Simulation summary

Q: What does r²SCAN give for a hydroxyl's O at interstitial H (charge -1; with two electrons trapped on metals) in amorphous In-Ga-O with In:Ga = 3:1 (remark: such values missed their lab check; a learned potential made the glass; most sites may ionize in a larger cell; some sites aren't minima in HSE06; some sites include a lasting rearrangement of the glass; most sites are probably less stable than at charge +1)?
A: The size of the quadrupole coupling C_Q of ¹⁷O (mean over the 9 sites where it's bonded to 3 In) is 4.30 MHz and the size of the quadrupole coupling C_Q of ¹⁷O (mean over the 4 sites where it's bonded to 1 In and 1 Ga) is 5.11 MHz.

Task: estimate the r²SCAN result for the O atom (of those within 4 Å) whose 1s level changes most at an O vacancy (charge +2) in amorphous In-Ga-Zn oxide (In:Ga:Zn = 1:1:2) (remark: such values missed their lab check; a learned potential made the glass; some sites aren't minima in HSE06; most sites include a lasting rearrangement of the glass).
Answer: size of the quadrupole coupling C_Q of ¹⁷O (mean over 35 sites) 3.37 MHz, size of the quadrupole coupling C_Q of ¹⁷O (lowest of 35 sites) 1.57 MHz, size of the quadrupole coupling C_Q of ¹⁷O (highest of 35 sites) 6.44 MHz, scatter (1σ) of the size of the quadrupole coupling C_Q of ¹⁷O (over 35 sites) 1.29 MHz, size of the quadrupole coupling C_Q of ¹⁷O (mean over the 3 sites where it's bonded to 1 Ga and 2 Zn) 4.49 MHz and size of the quadrupole coupling C_Q of ¹⁷O (mean over the 5 sites where it's bonded to 1 Ga and 3 Zn) 2.58 MHz

Q: What does r²SCAN give for the O atom (of those within 4 Å) whose 1s level changes most at interstitial H (charge -1) in amorphous In-Ga-Zn oxide (In:Ga:Zn = 3:2:1) (remark: such values missed their lab check; a learned potential made the glass; some sites aren't minima in HSE06; some sites include a lasting rearrangement of the glass; most sites probably have a lower form)?
A: The size of the quadrupole coupling C_Q of ¹⁷O (mean over the 6 sites where it's bonded to 3 In and 1 Zn) is 2.19 MHz.